Within r2SCAN+D3(BJ)+SOC, the (100) surface of Ba2CdB2O6 (space group C2/m) (12.7 Å film) is found to have an E_vac − E_CBM of 1.06 eV. Within r²SCAN, Re(Fe) in FeK2C4O4 (space group Fddd) (1 of 4 replaced) is found to have an a-axis lattice constant of 5.575 angstrom, a cell parameter along the b axis of 11.51 angstrom, a c-axis length of 23.29 angstrom, a mean dopant–neighbour distance over the 4 closest atoms of 1.910 angstrom and an atomic volume change ΔΩ/Ω0 of 2.124 %. Within r²SCAN, a neutral In vacancy in AgCu3In (space group P-1) (30-atom cell) is found to have a DOS near EF (about ±0.4 eV) of 0.310 states/eV per atom. The (11-20) surface of AcCuF6 (space group R-3m) (7.1 Å film) was studied in vdW-DF2, where its E_vac − E_VBM equals 9.13 eV. Within SG4, ReMo3S6Te2 (space group Pmm2) is found to have a DOS near EF (about ±0.4 eV) of 0.266 states/eV per atom. Within GGA-PBEsol, the (110) surface of CoPt4Zn (space group P4/mmm) (5.8 Å film) is found to have a specific surface energy of 2.29 J/m^2. Within MS-B86bl, Bi substituting for Se (next to 2 Pb and 4 Sn) in PbSnSe2 (space group P-1) (1 in 12) (remark: doubtful: it includes the strain energy of another functional's geometry) is found to have a substitutional energy of 1.39 eV. Within LDA, Al4AgYGe2(11-20) surface (space group R-3m) (10.5 Å thick) is found to have a calculated energy gap of 0.00 eV. Within HSE06, AlInCu2S2Se2(100) surface (space group C2) (8.3 Å thick) is found to have a calculated energy gap of 2.00 eV. Within r2SCAN+SOC, La2CaTe3 (space group P-3m1) is found to have a formation energy of -1.85 eV per atom. P substituting for S (site 3 of 5) in Hf4NbS10 (space group C2/m) (1 in 30) was studied in LDA (remark: doubtful: it includes the strain energy of another functional's geometry), where its substitutional energy equals 2.30 eV. Within r²SCAN, V(P)[0] in Al2In2N3P (space group Pm) (32-site supercell, all Δμ = 0 relative to the elemental phases) is found to have a defect formation energy of -0.81 eV.